HSE06 hybrid DFT run on BaPtNiAl5 (Imm2) (remark: doubtful: it includes the strain energy of another functional's geometry) finished: formation energy = -0.7 eV per atom